| compound | system | method | remark | anharmonic vibrational frequency in the Morse approximation [cm-1] |
|---|---|---|---|---|
| α-cristobalite SiO$_{2}$(101) slab bearing 4.9 single silanols (≡Si-OH) per square nanometer of surface | band of the O-H stretch of weakly hydrogen-bonded OH bonded to Si (the higher in wavenumber of 2 such; 2 modes per cell) at the reacting site before the step Mo(CO)6 → Mo(CO)5* + CO, lateral cell size 1.6 nm² | r²SCAN+rVV10 | such values missed their lab check in r2SCAN+rVV10; rough for a hydrogen-bonded group | 3582 |